First-principles data

Ta2NbWS8 (space group P-6m2, #187), neutral antisite Nb on the Ta sublattice, 36 atoms/cell by HSE06+D3(BJ) => DOS near EF (about ±0.4 eV) 0.428 states/eV per atom
In12C2PN3 (space group P1) by DFT-PBEsol => DOS near EF (about ±0.4 eV) 0.239 states/eV per atom, mixing energy relative to In6CN2 and In6CP2 in the C2/m structure 19.99 meV/atom
La2Rh4InSn3 (space group P-4m2, #115), neutral antisite In on the Sn sublattice (5-fold site), 30 atoms/cell by DFT-r2SCAN => DOS near EF (about ±0.4 eV) 0.656 states/eV per atom
CaRhSiN (space group P4/nmm) by DFT-PBEsol => DOS near EF (about ±0.4 eV) 0.187 states/eV per atom
SrCo3B2 (space group P6/mmm, #191), neutral Sr-site vacancy, 36 atoms/cell by DFT-HSE06 => DOS near EF (about ±0.4 eV) 0.187 states/eV per atom
Co4IrPtCu4Al6 (space group Fmm2, #42) by DFT (LDA) => DOS near EF (about ±0.4 eV) 0.540 states/eV per atom
Ti3Ta2NbRu6 (space group P-3m1, #164), neutral antisite Ta on the Ru sublattice (next to 4 Ta and 4 Ti), 36 atoms/cell by DFT-r2SCAN => DOS near EF (about ±0.4 eV) 0.765 states/eV per atom
La2Cu6P3 (space group P-62m) by DFT (LDA) => DOS near EF (about ±0.4 eV) 0.390 states/eV per atom
Pd12Zn3Bi (space group P4/mmm, #123), neutral Zn-site vacancy (site 1 of 2), 32 atoms/cell by r2SCAN+SOC => DOS near EF (about ±0.4 eV) 0.747 states/eV per atom
La2CuSi (space group R3m, #160) by DFT-r2SCAN => DOS near EF (about ±0.4 eV) 0.680 states/eV per atom
Sr2Rh3PtGa4 (space group P-4m2) by DFT-r2SCAN => DOS near EF (about ±0.4 eV) 0.382 states/eV per atom
Hf3FePt12 (space group P4/mmm), neutral Hf vacancy (site 2 of 2), 32-atom cell by DFT-r2SCAN => DOS near EF (about ±0.4 eV) 0.553 states/eV per atom, spin polarization P close to the Fermi level -3.94 %, net spin magnetic moment per cell 10.13 Bohr magnetons, largest single-site spin moment (m_max) 3.703 Bohr magnetons
Hf2Co5B4 (space group Fmmm, #69), Ru on the Co site (site 1 of 3), 1 in every 15 substituted by DFT-r2SCAN => DOS near EF (about ±0.4 eV) 0.455 states/eV per atom
MgY2Cu2 (space group P4/mbm, #127) by DFT-PBEsol => DOS near EF (about ±0.4 eV) 0.866 states/eV per atom
Mo2Cr (space group P-3m1, #164), Re on the Mo site, 1 in every 18 substituted by DFT-r2SCAN (remark: doubtful) => DOS near EF (about ±0.4 eV) 0.725 states/eV per atom
PtAu11Zn4 (space group R3m) by HSEsol (remark: doubtful) => DOS near EF (about ±0.4 eV) 0.296 states/eV per atom